## CO6Si2 (C222)
HSEsol results
calculated E_g (direct): 7.995 eV

## molybdenum phosphide (P-6m2), ε_biax = -1% in the (10-10) plane
PET-OMAD-S (machine-learned potential) results
softest optical mode frequency at q = 0 (negative if unstable): 404.5 cm⁻¹

## Si4CGe3 (Amm2), +3% uniaxial strain along [100]
TPSS results
electronic density of states near the Fermi level (within about 0.2 eV): 0.131 states/eV per atom

## ordered AlP0.2As0.8 (I-4m2)
MACE-MPA-0 (machine-learned potential) results
formation enthalpy: -0.51 eV per atom

## ordered GeS0.5Se0.5 (R-3m)
PET-OMat-S (machine-learned potential) results
B_0: 57 GPa

## silicon dioxide (P6_422), uniaxial ε_[1-100] = +2.4%, ε_⊥ = 0
Vashishta (force field) results
strain-induced change in total energy: 2.019 meV/atom
uniaxial stress σ (positive in tension): 1.979 GPa

## CuPtTi2 (P4/mmm)
PBE results
remark: doubtful
mean carrier speed at the Fermi energy: 2.491 10⁵ m/s

## PtS4Sn (C2/m), ε_biax = +3% in the (001) plane
PBE+D3(BJ) results
electron effective mass m*: 0.45 m_0

## ordered Na0.5Li0.5S (P6_3/mmc), -1.6% uniaxial strain parallel to [1-100]
RPBE results
remark: doubtful: the differences between the cells may be largely numerical noise or rounding
harmonic average of the effective mass of holes over crystal directions: 0.781 m_0

## Co2Rh (P-6m2), -2% uniaxial strain parallel to [0001]
PBE results
remark: doubtful
strain-induced change in total energy: 5.675 meV/atom

## AlB3N4 (R3m)
HSE06+D3(BJ) results
calculated E_g (direct): 5.414 eV

## RbVF3 (P63/mmc)
PBE results
remark: doubtful
harmonic average of the effective mass of holes over crystal directions: 2.804 m_0

## GaSiV6 (Pm-3), under biaxial strain of +3% in the (001) plane, other dimensions fixed
PBE results
remark: doubtful
strain-induced change in total energy: 27.87 meV/atom

## AuCuNa4P2 (C2/m), under biaxial strain of +3% in the (100) plane, other dimensions fixed
PBE results
mean NN distance: 2.663 Å
min. P–1NN distance: 2.252 Å
longest P–neighbour distance in the first coordination sphere: 2.418 Å

## Ge2Sc2Te5 (P-3m1), ε_biax = +2% in the (0001) plane
rev-vdW-DF2 results
volume: 29.3 Å³ per atom

## Se5TaV (I4mm), under 3 GPa
PBE results
electronic density of states near the Fermi level (within about 0.2 eV): 0.648 states/eV per atom
largest single-site spin moment (m_max): 0.000 Bohr magnetons

## AlGaO6Sc2 (Cm), ε_biax = +2.4% in the (010) plane
PBE results
volume: 11.7 Å³ per atom

## In2AlAsSb2 (Imm2), +2.4% biaxial strain in the (100) plane
r2SCAN results
strain-induced change in total energy: 11.38 meV/atom
mean in-plane stress σ_∥ (positive = tensile): 2.391 GPa

## tin monophosphide (Fm-3m), fixed SnAs cell
PBEsol results
B_0: 49 GPa

## lead metasilicate (Pm-3m)
LDA results
Poisson's ratio ν_H in the Hill approximation: 0.253
speed of sound (longitudinal, polycrystalline): 6.695 km/s
polycrystalline transverse sound velocity: 3.851 km/s
θ_D from elastic constants: 591.6 K

## Ge2N4SnZn (Cm)
PBE results
remark: doubtful: the gap is so narrow that the bands may be inverted
electron effective mass m*: 0.45 m_0

## GaPb3 (P6_3/mmc)
PBE results
a: 6.842 Å
c-axis lattice parameter: 5.784 Å
ρ_calc: 9.792 g/cm³
mean NN distance: 3.390 Å
min. Ga–1NN distance: 3.421 Å
longest Ga–neighbour distance in the first coordination sphere: 3.489 Å

## ordered Ga0.5Al0.5Sb (Pmc2_1)
HSE06@PBE results
calculated E_g (direct): 1.048 eV

## ordered Ge0.4Si0.6 (R3m), ε_biax = +3% in the (0001) plane
Tersoff (force field) results
strain-induced change in total energy: 22.81 meV/atom
mean in-plane stress σ_∥ (positive = tensile): 5.537 GPa